Computed values

Compound	Symmetry	Functional	Result
OsFe5Pt2	Cmmm	MACE-MPA-0 (machine-learned potential)	formation energy -0.01 eV per atom
Al4PAs3	I-42m	r²SCAN	hole mass (harmonic mean over directions) 0.291 m_e